First-principles data

We ran r2SCAN+rVV10//rev-vdW-DF2 on *CH₃C + *O → *CH₂C + *OH on Mo(321) (remark: the same calculation in rev-vdW-DF2 missed its lab check) and found that its activation barrier from the separately adsorbed reactants is 1.29 eV.
We ran r2SCAN+rVV10//rev-vdW-DF2 on *Ir(CH₂CHCH₂)(CO)₃ + *O → *Ir(CH₂CHCH)(CO)₃ + *OH on Ir(211) (remark: the same calculation in rev-vdW-DF2 missed its lab check; the barrier may be far too high, as the path may not begin at the reactant's lowest pose; further bonds break past the saddle) and found that its activation barrier from the separately adsorbed reactants is 1.94 eV.
When the reaction W(N(CH3)2)2* + H* → W(N(CH3)2)* + HN(CH3)2* on Si-terminated tetragonal WSi2(112) is calculated with RPBE//rev-vdW-DF2 (remark: only an estimate, as no saddle converged), the activation barrier from the separately adsorbed reactants is 1.27 eV.
We ran optB88-vdW//rev-vdW-DF2 on the reaction CH3C(CH)C(CH2)CH3* + O* → CH3C(CH)C(CH)CH3* + OH* on Ru(10-11) (remark: the same calculation in rev-vdW-DF2 missed its lab check) and found that its activation barrier from the separately adsorbed reactants is 1.34 eV.